InAl2CrS6 in C2/c, #15 by r2SCAN meta-GGA -> ratio of bulk modulus to shear modulus 2.03, speed of sound (longitudinal) 6.22 km s⁻¹, S-wave velocity VS 3.39 km s⁻¹, Debye sound velocity vD 3.78 km s⁻¹, Debye temperature 414 K, lower limit of lattice thermal conductivity 0.98 W/(m K)
Sr3CaGa2 in Immm, #71 by r2SCAN meta-GGA (remark: metallic, and in good metals electrons carry most of the heat) -> ratio of bulk modulus to shear modulus 2.09, speed of sound (longitudinal) 3.30 km s⁻¹, S-wave velocity VS 1.78 km s⁻¹, Debye sound velocity vD 1.99 km s⁻¹, Debye temperature 179 K, lower limit of lattice thermal conductivity 0.35 W/(m K)